First-principles data

PBE0-D3(BJ)//ωB97X-D3(BJ) run on dissociative electron ionisation of an isolated H2NCH2CH2NH2 molecule into NH2CHCH2NH2⁺, atomic hydrogen and 2 outgoing electrons, parent molecule: ethylenediamine finished: thermodynamic threshold energy at 0 K = 9.12 eV